The reaction Sn-O + CH3OH → Sn-OCH3 + H-O of one molecule with one Sn-O bond in amorphous SnO2 (at one 1.92 Å bond picked for a low transition state, with the attacked Sn bonded to 6 O, and the leaving O to 2 Sn at an angle of 140° to the bond, with the molecule beside it, before it reacts) was studied in r2SCAN+rVV10 (remark: a learned potential made the glass; other bonds change too), where its net charge on the attacked Sn by Bader partitioning equals 2.54 e, its Bader effective charge of the departing O atom equals -1.26 e, its partial charge (Bader) on the molecule's O equals -1.20 e and its net Bader charge on the transferring H equals 0.66 e.